Computed values

| compound | symmetry | case | theory | remark | result |
|---|---|---|---|---|---|
| the aqueous equilibrium [Co(C2H8N2)(H2O)4]²⁺ ⇌ [Co(C2H8N2)(OH)(H2O)3]⁺ + H⁺ | - | ligand, in any protonation state: ethylenediamine | ωB97M-V/SMD//B3LYP-D4 with 12 explicit outer waters | this method missed its lab check; the method's mean absolute error on like measurements is 1.6 log units | pKa at 25 °C 9.7; standard Gibbs energy of reaction at 25 °C 55.1 kJ/mol |
| hydroxylated monoclinic HfO2(-111) surface (2.3 terminal OH/nm², 2.3 bridging OH/nm²) | - | adsorbed product of the step O-H* + HfCp2Me2 → O-Hf(C5H5)2Me* + CH4, coverage = 0.76/nm2 | r2SCAN on r2SCAN+rVV10 geometries | the product may have lower forms | shift of the vacuum level by the adsorbate (relative to the adsorbate-free surface) -0.53 eV |
| tmm adsorbed on Mo(111) | - | tmm: trimethylenemethane | rev-vdW-DF2 | - | shortest bond from adsorbate C to surface Mo 2.23 Å; longest C-C bond length within the adsorbate 1.46 Å |
| In-doped wurtzite Al0.83Sc0.17N with In on 16.7% of cation sites | - | σ = 0, Al32Sc8In8N48 SQS (one configuration), homogeneous P reversal, wurtzite → h-BN-like → inverted wurtzite | PBEsol | the same calculation in r2SCAN+rVV10 missed its lab check; real films switch at far lower fields | intrinsic coercive field from the path's steepest slope (forward) 22.2 MV/cm; intrinsic coercive field from the path's steepest slope (backward) 22.6 MV/cm |
| 4H-SiC | #186 | Ag interstitial (Ag_i), total spin moment of 0 μB in the +1 charge state and 1 μB in the 0 charge state | HISS | one charge is never the lowest (negative U); such values missed their lab check | relaxation energy (charge +1, from the geometry of charge 0) 1.05 eV |
| bare Cu(111) slab | - | reaction [C5H7O2]* + Ru(dmbd)(CO)3 → [C5H7O2]Ru(dmbd)(CO)2* + CO (Ru(dmbd)(CO)3 = tricarbonyl(2,3-dimethylbutadiene)ruthenium) at a full inhibitor layer of acetylacetone (enol) (bound by Hacac → C5H7O2* + ½ H2; 2.7 per nm²), lateral cell area 1.48 nm², under 10 Pa of gas | transition-state theory on optB88-vdW//r2SCAN+rVV10 | not checked against measurements; with estimated vibrations | log10 of the net rate per site in s⁻¹, ignoring competing reactions (150 °C) -19.4; log10 of the net rate per site in s⁻¹, ignoring competing reactions (250 °C) -16.4; log10 of the net rate per site in s⁻¹, ignoring competing reactions (350 °C) -14.3 |
| CHCOH on the (211) surface of rhodium | - | - | detailed balance with unit sticking on r2SCAN+rVV10//rev-vdW-DF2 | the same calculation in rev-vdW-DF2 missed its lab check on binding energies; the slab's lower magnetic state isn't used | log10 of the desorption rate constant in s⁻¹ (200 °C) -26.0; log10 of the desorption rate constant in s⁻¹ (300 °C) -18.3; log10 of the desorption rate constant in s⁻¹ (400 °C) -12.9 |
| RhAl | Pm-3m | - | RPBE on rescaled r2SCAN geometries | not checked against measurements | bulk ballistic conductance per area at 300 K (along [111]) 0.427 ×10¹⁵ S/m² |
| O interstitial in amorphous Ga-Zn-O (Ga:Zn = 2:1) | - | at a site where it rests at charge 0 as a peroxide ion, with O bonded to Ga at 1.89 Å, Ga at 2.00 Å, Zn at 2.45 Å, and O bonded to Zn at 1.97 Å, Ga at 2.07 Å | HSE06 | a learned potential made the glass; not checked against measurements, and a related check on crystals missed; one site in one model | transition level above valence band (0/-2) 1.84 eV |
| cubic diamond (C) | - | Ca on a lattice site (Ca_C), in the q = -2 charge state | r2SCAN + T-matrix | not checked against measurements | resonant phonon-scattering frequency 4.2 THz |
| the gas-phase dissociative ionization e⁻ + HfCl(NH3) → Hf(NH3)⁺ + Cl + 2 e⁻ | - | - | r2SCAN-D4//ωB97X-D3(BJ) | not checked against measurements | thermochemical threshold energy at 0 K 10.87 eV |
| a-In–Ga–Zn–O with cation ratio In:Ga:Zn = 5:1:6 | - | O atom (bonded to 1 In, 1 Ga and 1 Zn at 1.81 to 2.08 Å), defect-free, melt-quenched sample 4 | r²SCAN | such values missed their lab check; a learned potential made the glass | quadrupole coupling C_Q of ¹⁷O 5.26 MHz; field-gradient asymmetry η 0.16 |
| the Σ19 (331)[1-10] symmetric tilt grain boundary in diamond-cubic Ge | - | - | r²SCAN | - | shortest Ge-Ge distance 2.39 Å |
| amorphous InGaZnO4 | - | O atom (neighbours Ga at 1.85 Å (which has 4 O), Zn at 1.95 Å (4 O), Zn at 2.09 Å (4 O); H at 1.96 Å; 1.96 Å from the defect) at interstitial H (charge 0; as H on metal; nearest metals Zn at 1.7 Å, Ga at 2.4 Å, In at 2.7 Å, Zn at 2.8 Å and Ga at 2.9 Å) | r²SCAN | a learned potential made the glass; the structure isn't a minimum in HSE06; this form is never the stable one in HSE06 | net s spin on the atom (in its PAW sphere) 0.008 electrons; net p spin on the atom (in its PAW sphere) 0.120 electrons |
| gas-phase reaction W(iPr)Cl5 → WCl5 + iPr | - | - | a collision-limit estimate on ωB97M-V//PBE0-D3(BJ) | not checked against measurements; spin-orbit coupling is treated only roughly | log10 of an upper bound on the high-pressure rate constant in s⁻¹ (200 °C) 12.6 |
| a-In–Ga–Zn–O with cation ratio In:Ga:Zn = 2:3:1 | - | O atom (bonded to 2 Ga and 2 Zn; 3.97 Å from the defect) at interstitial H (charge +1; as a hydroxyl; nearest metals Ga at 2.4 Å, In at 2.4 Å, Zn at 2.5 Å, Ga at 2.6 Å and Ga at 2.9 Å) | r²SCAN | not checked against measurements; a learned potential made the glass; without the cell's charged background, about 0.2 eV higher per unit of positive charge; with the core hole its sign may differ | initial-state O 1s binding-energy shift (relative to its element's mean in the defect-free film) 0.75 eV; initial-state O 1s binding-energy shift (relative to the same atom without the defect) 0.03 eV |
| cyclo[CH2CH2CH2CH2CHCH] adsorbed on N/Ti-terminated TiN(100) | - | - | detailed balance with unit sticking on r2SCAN+rVV10//rev-vdW-DF2 | the same calculation in rev-vdW-DF2 missed its lab check on binding energies | log10 of the desorption rate constant in s⁻¹ (200 °C) 8.5; log10 of the desorption rate constant in s⁻¹ (300 °C) 9.8; log10 of the desorption rate constant in s⁻¹ (400 °C) 10.7 |
| an O vacancy in amorphous In-Ga-Zn oxide (In:Ga:Zn = 2:1:3) | - | 162-atom sample no. 2 | r2SCAN + transition-state theory | a learned potential made the glass; not checked against measurements; corrected for the glass's own relaxation | log10 of the defect's diffusivity in cm²/s (charge +2, at 100 °C) -11.4; log10 of the defect's diffusivity in cm²/s (charge +2, at 200 °C) -9.1; log10 of the defect's diffusivity in cm²/s (charge +2, at 300 °C) -7.7; log10 of the defect's diffusivity in cm²/s (charge +2, at 400 °C) -6.7 |
| a-In–Ga–Zn–O with cation ratio In:Ga:Zn = 2:1:1 | - | In atom (bonded to 6 O at 2.10 to 2.38 Å), defect-free, melt-quenched sample 7 | r²SCAN | such values missed their lab check, which had only other elements; a learned potential made the glass | quadrupole coupling C_Q of ¹¹⁵In -244 MHz; field-gradient asymmetry η 0.52 |
| amorphous In2O3 | - | O atom (bonded to 3 In; 2.04 Å from the defect) at interstitial H (charge -1; as a hydroxyl; nearest metals In at 2.7 Å, In at 2.7 Å, In at 2.8 Å, In at 3.0 Å and In at 3.1 Å) | LAK on r2SCAN geometries | such values missed their lab check; a learned potential made the glass; it may ionize in a larger cell; metals trap two of the electrons, and in HSE06 such forms are almost never as stable as charge +1 | quadrupole coupling C_Q of ¹⁷O 3.53 MHz |
| cubic Si | #227 | silicon vacancy at the 90° Shockley partial dislocation core, Burgers vector 1/6⟨112⟩, line along ⟨110⟩, glide plane (111), core structure: glide set, with the double-period reconstruction, one defect per 15.4 Å of line | r²SCAN | this method missed its lab check | binding energy to the dislocation (positive if they attract, charge 0) 2.02 eV |
| SnF(NH2) + F channel of gas-phase SnF2(NH2) dissociation | - | - | CCSD(T)//ωB97X-D3(BJ) | not checked against measurements | bond dissociation energy at 0 K 2.90 eV |
| m-Hf0.5Zr0.5O2 (001) slab in vacuum (P21/c, 6 cation layers) | - | alternating Hf and Zr planes, 1 HCl adsorbed per 27 Å² cell on each surface | one-shot HSE06 on r2SCAN+rVV10 orbitals and geometries | not checked against measurements; sensitive to the arrangement of H; the k-mesh can miss a band edge | electron affinity (from the bulk band edge, face with the higher vacuum level) 3.36 eV; electron affinity (from the bulk band edge, face with the lower vacuum level) 2.68 eV |
| reaction Ta(Cp)* → Ta* + (Cp)* on Si-terminated TaSi2(10-12) | - | - | harmonic transition-state theory on RPBE//rev-vdW-DF2 | the saddle has no imaginary mode on a rigid slab; DFT didn't follow the whole path | log10 of the forward rate constant in s⁻¹ (200 °C) -15.2; log10 of the forward rate constant in s⁻¹ (300 °C) -10.2; log10 of the forward rate constant in s⁻¹ (400 °C) -6.7 |
| Ru at the Cu(111)/α-quartz SiO2(0001) coincidence interface with O-terminated SiO2 | - | most open Cu site substituted (one solute per 0.66 nm²), 4:1 commensurate cells, misorientation 0°, SiO2 strains 2.8% and 2.8% | r²SCAN | not checked against measurements; an idealized interface, with no sites tried inside the SiO2 | segregation energy from a substitutional site in bulk Cu (negative if bound) 0.73 eV |
| MgO | - | P dopant on an O site (P_O), in the q = -1 charge state | PBEsol | - | on-site force constant of P (in any direction) 23.0 eV/Å² |
| SiClCH3/CoSi2(111) (Si-terminated) | - | - | rev-vdW-DF2 | this method missed its lab check | formation energy (against CH4(g), SiH4(g), HCl(g) and H2(g)) -1.52 eV |
| coherent, periodic (001) multilayer of perovskite-phase SrTiO3 and LaAlO3 | - | 1 and 1 cation planes in turn, stress-free, space group P4bm, pseudocubic axes a ≤ b, single domain at 0 K and fixed strain | PBEsol | the same calculation in r2SCAN+rVV10 missed its lab check; omits the quantum motion that keeps real SrTiO3 non-polar | permittivity between fields of ±1 MV/cm (normal to the layers) 28.2; polarization induced by 1 MV/cm (normal to the layers, in the stiffer sense) 2.40 μC/cm²; energy density stored at 1 MV/cm (normal to the layers, in the stiffer sense) 1.20 J/cm³; polarization induced by 1 MV/cm (normal to the layers, in the softer sense) 2.41 μC/cm²; energy density stored at 1 MV/cm (normal to the layers, in the softer sense) 1.21 J/cm³ |
| the gas-phase reaction Pd(PMe3)4 → Pd(PMe3)3 + PMe3 | - | - | PBE0-D3(BJ) | - | Pd-P distance to the leaving ligand in the reactant 2.307 Å; total Wiberg-Mayer bond order to the leaving ligand 0.41; relaxed force constant of the bond that breaks 122 N/m; Bader charge on the leaving ligand in the reactant 0.09 e; electronic dissociation energy to unrelaxed fragments 139 kJ/mol |
| (10-10) surface of wurtzite ZnO with 0.7 HCl per nm² adsorbed on the bare surface | - | 1.34 nm² surface cell | r2SCAN+rVV10 | from a provisional projection | mean Cl-Zn ICOHP (added Cl bonded to 2 Zn) -1.62 eV; mean Cl-Zn bond order ICOBI (added Cl bonded to 2 Zn) 0.26 |
| bare W(110) slab | - | reaction Hf(NMe2)4 → C8H23HfN4* + H* (by C-H scission; Hf(NMe2)4 = tetrakis(dimethylamido)hafnium) at a full inhibitor layer of ethanethiol (bound by EtSH → C2H5S* + ½ H2; 6.1 per nm²), lateral cell area 1.48 nm², under 10 Pa of gas | transition-state theory on rev-vdW-DF2//r2SCAN+rVV10 | not checked against measurements; assumes that the H is carried off; other bonds change too; the inhibitors move aside, over an unknown barrier; with estimated vibrations | log10 of the net rate per site in s⁻¹, ignoring competing reactions (150 °C) -30.3; log10 of the net rate per site in s⁻¹, ignoring competing reactions (250 °C) -25.8; log10 of the net rate per site in s⁻¹, ignoring competing reactions (350 °C) -22.7 |
| hydroxylated α-Al2O3(0001) (15.3 bridging OH/nm²) | - | band of the bend of CH bonded to two C (mixed with the C-C stretch of CH bonded to two C; the highest in wavenumber of 7 such; one mode per cell) at the reacting site after the step O-H* + Hf(MeCp)2Me(OMe) → O-Hf(MeCp)2(OMe)* + CH4, cell area 1.4 nm² | r2SCAN+rVV10 | such values missed their lab check in r2SCAN+rVV10; the product may have lower forms | harmonic wavenumber 1422 cm-1 |